Calculated properties

| crystal | theory | remark | result |
|---|---|---|---|
| ScAl3 (110) deposited on AgAlTe2 (101) | r²SCAN+rVV10 with HSE06 band edges | this method failed a lab check: a barrier's change between two metals on one substrate | n-SBH 0.84 eV; p-SBH 1.13 eV |
| PtSi on CdZnTe2(001) | r²SCAN with HSE06 band edges | this method failed a lab check: a barrier's change between two contacts on one III–V crystal; this method failed a lab check: a barrier's change between two nitrides or other such compounds on Si or Ge | n-SBH 0.73 eV; p-SBH 0.74 eV |
| Al/Si junction with (001) orientation on both sides | HSE | an idealized interface; the same calculation in r2SCAN failed its lab check | ΦBn 0.87 eV; p-type Schottky barrier height 0.28 eV |
| PtSn2 (110) deposited on AlSb (110) | r²SCAN+rVV10 with HSE06 band edges | this method failed a lab check: a barrier's change between two metals on one substrate | n-SBH 1.04 eV; p-SBH 0.51 eV |